HfZrO4 (HZO) (#7), Sr dopant on a Hf site neighboring a Ti dopant on a Hf site, polar orthorhombic phase, Hf and Zr in alternate (001) planes, charge -1, spin 1/2, about C1 symmetry, nucleus: Ti with 6 O at 1.77 to 2.22 Å, part of the defect, 3.87 Å from the atom with the most spin by DD-PBE0 on HSE06 geometries (remark: not checked against measurements; this charge is never the stable one) → quadrupole coupling eQVzz/h of ⁴⁷Ti -35.7 MHz